Q: What does r2SCAN meta-GGA give for an H atom (neighbours Ga at 1.65 Å (which has 3 O), Zn at 1.74 Å (3 O); nearest O at 2.40 and 2.59 Å) at an O vacancy holding one H (charge +1; as H on metal; the missing O was bonded to 1 Ga and 2 Zn; nearest metals Ga at 1.9 Å, Zn at 2.1 Å, Zn at 2.2 Å, Zn at 3.0 Å and Ga at 3.0 Å) in low-density a-InGaZnO4 model with ρ = 5.24 g·cm⁻³ (remark: such values missed their lab check, which had only other elements; a learned potential made the glass; includes a lasting rearrangement of the glass)?
A: The C_Q (e²qQ/h) of ²H is 0.085 MHz and the η (EFG) is 0.11.